With r²SCAN with semicore states, we obtain for an O atom (bonded to 2 Ga and 1 Zn at 1.82 to 2.06 Å) in non-crystalline Ga-Zn oxide of metal composition Ga:Zn = 5:1 (pristine, quenched model 7) (remark: such values missed their lab check; a learned potential made the glass) a ¹⁷O quadrupole coupling C_Q (eQV_zz/h) of 4.49 MHz.

With r2SCAN, we obtain for an O atom (bonded to 3 In; 3.43 Å from the defect) at interstitial H (charge +1; as a hydroxyl; nearest metals In at 2.7 Å, In at 2.7 Å, In at 2.8 Å, In at 2.9 Å and In at 3.0 Å) in amorphous In-Ga oxide (In:Ga = 3:1) (remark: such values missed their lab check; a learned potential made the glass; includes a lasting rearrangement of the glass) a ¹⁷O quadrupole coupling C_Q (eQV_zz/h) of 5.95 MHz and a quadrupolar asymmetry of 0.24.

With r2SCAN, we obtain for an O atom (bonded to 4 In; 3.54 Å from the defect) at interstitial H (charge +1; as a hydroxyl; nearest metals In at 2.4 Å, In at 2.4 Å, In at 2.7 Å, Ga at 2.7 Å and Ga at 2.9 Å) in non-crystalline In-Ga oxide of metal composition In:Ga = 2:1 (remark: such values missed their lab check; a learned potential made the glass) a ¹⁷O quadrupole coupling C_Q (eQV_zz/h) of 2.31 MHz and a quadrupolar asymmetry of 0.79.

Calculations on an O atom (bonded to 3 In and 1 Zn; 3.09 Å from the defect) at an O vacancy (charge +2; the missing O was bonded to 3 In; nearest metals In at 1.9 Å, In at 2.0 Å, In at 2.2 Å, In at 3.7 Å and In at 3.9 Å) in non-crystalline In-Zn oxide of metal composition In:Zn = 5:1 with r2SCAN (remark: such values missed their lab check; a learned potential made the glass) yield a ¹⁷O quadrupole coupling C_Q (eQV_zz/h) of -1.58 MHz and a quadrupolar asymmetry of 0.78.

Calculations on an O atom (bonded to 1 In and 2 Ga at 1.82 to 2.22 Å) in non-crystalline In-Ga oxide of metal composition In:Ga = 1:2 (pristine, quenched model 6) with r²SCAN with semicore states (remark: such values missed their lab check; a learned potential made the glass) yield a ¹⁷O quadrupole coupling C_Q (eQV_zz/h) of 5.01 MHz.

Calculations on an O atom (bonded to 4 Zn at 1.91 to 2.17 Å) in non-crystalline Ga-Zn oxide of metal composition Ga:Zn = 1:2 (pristine, quenched model 3) with r²SCAN with semicore states (remark: such values missed their lab check; a learned potential made the glass) yield a ¹⁷O quadrupole coupling C_Q (eQV_zz/h) of 1.40 MHz.

With r2SCAN, we obtain for an O atom (bonded to 4 Zn; 3.44 Å from the defect) at an O vacancy (charge +2; the missing O was bonded to 4 Zn; nearest metals Zn at 2.2 Å, Zn at 2.4 Å, Zn at 2.5 Å, Zn at 2.8 Å and Zn at 3.5 Å) in amorphous In-Zn oxide (In:Zn = 1:3) (remark: such values missed their lab check; a learned potential made the glass) a ¹⁷O quadrupole coupling C_Q (eQV_zz/h) of -1.40 MHz and a quadrupolar asymmetry of 0.69.

With HSE06 on r²SCAN geometries, we obtain for an O atom (bonded to 2 Ga and 1 Zn; 2.91 Å from the defect) at an O vacancy holding one H (charge +1; as H on metal; the missing O was bonded to 1 In and 2 Ga; nearest metals Ga at 1.8 Å, Ga at 2.2 Å, In at 3.3 Å, In at 3.4 Å and Ga at 3.5 Å) in amorphous multicomponent oxide with In, Ga and Zn cations in a mole ratio of 1:2:1 (remark: such values missed their lab check; a learned potential made the glass) a ¹⁷O quadrupole coupling C_Q (eQV_zz/h) of 5.84 MHz.

Calculations on an O atom (bonded to 3 In at 2.00 to 2.11 Å) in non-crystalline In-Zn oxide of metal composition In:Zn = 2:1 (pristine, quenched model 7) with LAK on r²SCAN geometries (remark: such values missed their lab check; a learned potential made the glass) yield a ¹⁷O quadrupole coupling C_Q (eQV_zz/h) of 4.22 MHz.

With LAK on r²SCAN geometries, we obtain for an O atom (bonded to 2 Ga and 1 Zn at 1.82 to 1.99 Å) (the higher in coupling of 2 such) in non-crystalline Ga-Zn oxide of metal composition Ga:Zn = 2:1 (pristine, quenched model 6) (remark: such values missed their lab check; a learned potential made the glass) a ¹⁷O quadrupole coupling C_Q (eQV_zz/h) of 5.21 MHz.

Calculations on an O atom (bonded to 2 In and 1 Ga; 3.26 Å from the defect) at an O vacancy (charge 0; the missing O was bonded to 1 In, 1 Ga and 2 Zn; nearest metals In at 1.5 Å, Zn at 1.8 Å, Ga at 2.0 Å, Zn at 2.5 Å and Ga at 3.6 Å) in amorphous multicomponent oxide with In, Ga and Zn cations in a mole ratio of 1:3:2 with r2SCAN (remark: such values missed their lab check; a learned potential made the glass) yield a ¹⁷O quadrupole coupling C_Q (eQV_zz/h) of 5.03 MHz and a quadrupolar asymmetry of 0.55.

With HSE06 on r²SCAN geometries, we obtain for an O atom (bonded to 1 In and 2 Ga; 3.79 Å from the defect) at interstitial H (charge -1; as H on metal; nearest metals Zn at 1.6 Å, Ga at 1.8 Å, In at 3.1 Å, In at 3.3 Å and In at 3.3 Å) in amorphous multicomponent oxide with In, Ga and Zn cations in a mole ratio of 3:1:1 (remark: such values missed their lab check; a learned potential made the glass; usually not the lowest form at this charge) a ¹⁷O quadrupole coupling C_Q (eQV_zz/h) of 5.02 MHz.

Calculations on an O atom (bonded to 1 In, 1 Ga and 2 Zn; 3.04 Å from the defect) at an O vacancy (charge 0; the missing O was bonded to 3 In; nearest metals In at 1.8 Å, In at 2.0 Å, In at 2.5 Å, Zn at 3.4 Å and Ga at 3.5 Å) in amorphous multicomponent oxide with In, Ga and Zn cations in a mole ratio of 2:3:1 with HSE06 on r²SCAN geometries (remark: such values missed their lab check; a learned potential made the glass; the sign means little, as η is near 1) yield a ¹⁷O quadrupole coupling C_Q (eQV_zz/h) of -2.01 MHz.

Calculations on an O atom (bonded to 1 In and 2 Ga at 1.85 to 2.07 Å) in non-crystalline In-Ga oxide of metal composition In:Ga = 1:5 (pristine, quenched model 6) with r²SCAN with semicore states (remark: such values missed their lab check; a learned potential made the glass) yield a ¹⁷O quadrupole coupling C_Q (eQV_zz/h) of 5.95 MHz.

Calculations on an O atom (bonded to 1 In and 2 Ga; 2.53 Å from the defect) at an O vacancy holding two H (charge 0; as two H on metals; the missing O was bonded to 3 In and 1 Zn; nearest metals In at 2.0 Å, In at 2.1 Å, Zn at 2.5 Å, In at 2.6 Å and Zn at 3.2 Å) in amorphous In-Ga-Zn oxide (In:Ga:Zn = 2:1:3) with HSE06 on r²SCAN geometries (remark: such values missed their lab check; a learned potential made the glass) yield a ¹⁷O quadrupole coupling C_Q (eQV_zz/h) of 6.39 MHz.

Calculations on an O atom (bonded to 5 Zn at 2.05 to 2.36 Å) in amorphous In-Zn oxide (In:Zn = 1:2) (defect-free, quenched sample 3) with LAK on r²SCAN geometries (remark: such values missed their lab check; a learned potential made the glass) yield a ¹⁷O quadrupole coupling C_Q (eQV_zz/h) of -2.66 MHz.